| compound | symmetry | case | functional | remark | result |
|---|---|---|---|---|---|
| ordered Hg0.5Mg0.5Se | P6_3mc, No. 186 | - | DFT-PBE | doubtful: it includes the strain energy of another functional's geometry | formation energy per atom -0.73 eV atom⁻¹ |
| SnGeS3Se | P3m1 | 2 + 2 superlattice | PET-MAD-S 1.6+D3(BJ) (machine-learned potential) | - | mean atomic volume 22.1 Å^3/atom |
| CoPtNi2 | P2/m | - | DFT-PBE | - | net magnetic moment μ 0.86 Bohr magnetons per atom |
| Ga4PAsBi2 | Cm, No. 8 | - | DFT (LDA) | - | mean atomic volume 26.1 Å^3/atom |